## amorphous phase of In-Ga-Zn-O with 1:2:1 cation stoichiometry, H atom (neighbours Ga at 1.58 Å (which has 3 O), Ga at 1.99 Å (3 O); nearest O at 2.66 and 2.67 Å) at an O vacancy holding one H (charge 0; as H on metal; the missing O was bonded to 2 Ga and 1 Zn; nearest metals Ga at 1.7 Å, Ga at 1.9 Å, Zn at 2.6 Å, Ga at 3.0 Å and Ga at 3.2 Å)
HSE06 on r2SCAN geometries results
remark: a learned potential made the glass; it may ionize in a larger cell; this form is never the stable one in HSE06
site-projected s spin magnetisation (PAW sphere): 0.006 electrons

## a-InGaZnO4 (low density, 4.75 g/cc), H atom (neighbours In at 1.90 Å (which has 5 O), In at 1.97 Å (3 O); nearest O at 2.65 and 2.88 Å) at an O vacancy holding one H (charge 0; as H on metal; the missing O was bonded to 2 In and 1 Zn; nearest metals In at 1.6 Å, Zn at 2.4 Å, In at 2.4 Å, Ga at 3.0 Å and In at 3.7 Å)
HSE06 on r2SCAN geometries results
remark: a learned potential made the glass; it may ionize in a larger cell; this form is never the stable one in HSE06
site-projected s spin magnetisation (PAW sphere): 0.044 electrons

## amorphous Ga-Zn oxide (Ga:Zn = 2:1), Zn atom (neighbours O at 1.89, 2.00, 2.00 and 2.11 Å; nearest metal Ga at 3.11 Å; 5.13 Å from the defect) at an O vacancy holding one H (charge 0; as H on metal; the missing O was bonded to 3 Ga; nearest metals Ga at 2.2 Å, Ga at 2.3 Å, Ga at 2.4 Å, Ga at 2.7 Å and Zn at 3.0 Å)
HSE06 on r2SCAN geometries results
remark: a learned potential made the glass; this form is never the stable one in HSE06
site-projected s spin magnetisation (PAW sphere): 0.003 electrons
p spin population ρp inside the atom's PAW sphere: 0.002 electrons
l = 2 spin population in the atom's PAW augmentation sphere: 0.001 electrons

## amorphous phase of In-Ga-Zn-O with 1:4:1 cation stoichiometry, O atom (neighbours Ga at 1.86 Å (which has 4 O), Ga at 1.90 Å (3 O), In at 2.25 Å (6 O); 2.49 Å from the defect) at an O vacancy with one H 3.0 Å away (charge 0; as a hydroxyl; the missing O was bonded to 1 In and 2 Ga; the metals nearest to the vacant site are Ga at 1.4 Å, In at 1.7 Å, Ga at 1.7 Å, Ga at 3.3 Å and Ga at 3.4 Å)
HSE06 on r2SCAN geometries results
remark: a learned potential made the glass; it may ionize in a larger cell
site-projected s spin magnetisation (PAW sphere): 0.005 electrons
p spin population ρp inside the atom's PAW sphere: 0.022 electrons

## amorphous InGaO_x (In/Ga = 1/2), O atom (neighbours Ga at 1.84 Å (which has 4 O), Ga at 1.93 Å (5 O), Ga at 1.96 Å (3 O); 3.06 Å from the defect) at an O vacancy with one H 3.7 Å away (charge 0; as H on metal; the missing O was bonded to 3 Ga; the metals nearest to the vacant site are Ga at 1.8 Å, Ga at 1.9 Å, In at 2.7 Å, Ga at 2.9 Å and Ga at 3.8 Å)
r²SCAN results
remark: a learned potential made the glass; this form is never the stable one in HSE06
site-projected s spin magnetisation (PAW sphere): 0.007 electrons
p spin population ρp inside the atom's PAW sphere: 0.044 electrons

## amorphous InGaO_x (In/Ga = 1/5), O atom (neighbours Ga at 1.83 Å (which has 4 O), Ga at 1.85 Å (3 O), Ga at 2.02 Å (5 O); 3.01 Å from the defect) at an O vacancy (charge +1; the missing O was bonded to 3 Ga; nearest metals Ga at 1.9 Å, Ga at 2.0 Å, Ga at 2.4 Å, Ga at 2.9 Å and In at 3.7 Å)
LAK on r2SCAN geometries results
remark: a learned potential made the glass; this form is never the stable one in HSE06
site-projected s spin magnetisation (PAW sphere): 0.004 electrons
p spin population ρp inside the atom's PAW sphere: 0.047 electrons

## amorphous GaZnO_x (Ga/Zn = 5/1), O atom (neighbours Ga at 1.80 Å (which has 3 O), Ga at 1.91 Å (5 O), Ga at 1.95 Å (5 O); 3.27 Å from the defect) at an O vacancy holding one H (charge 0; as H on metal; the missing O was bonded to 2 Ga and 1 Zn; nearest metals Ga at 1.6 Å, Ga at 1.9 Å, Zn at 2.3 Å, Ga at 3.0 Å and Ga at 3.3 Å)
LAK on r2SCAN geometries results
remark: a learned potential made the glass; this form is never the stable one in HSE06
site-projected s spin magnetisation (PAW sphere): 0.005 electrons
p spin population ρp inside the atom's PAW sphere: 0.051 electrons

## amorphous GaZnO_x (Ga/Zn = 1/5), Zn atom (neighbours O at 1.93, 1.96 and 1.98 Å; H at 1.76 Å; nearest metal Ga at 2.97 Å; 1.76 Å from the defect) at an O vacancy holding one H (charge 0; as H on metal; the missing O was bonded to 2 Ga and 1 Zn; nearest metals Ga at 1.8 Å, Ga at 1.8 Å, Zn at 1.9 Å, Zn at 3.3 Å and Zn at 3.4 Å)
LAK on r2SCAN geometries results
remark: a learned potential made the glass; it may ionize in a larger cell; this form is never the stable one in HSE06
site-projected s spin magnetisation (PAW sphere): -0.003 electrons
p spin population ρp inside the atom's PAW sphere: 0.000 electrons
l = 2 spin population in the atom's PAW augmentation sphere: 0.010 electrons